Computed values

F at the Al(111)/TiN(111) coincidence interface with Ti-terminated TiN, one solute atom per 0.90 nm², matched at 13:12 surface cells, rotated by 16.1°, TiN strained by -1.7% and -1.7%; PBEsol (remark: not checked against measurements; an idealized interface, with no sites tried inside the TiN); segregation energy from its most stable form, off the lattice sites beside an empty Al site, in bulk Al (negative if bound) (most stable site) -0.68 eV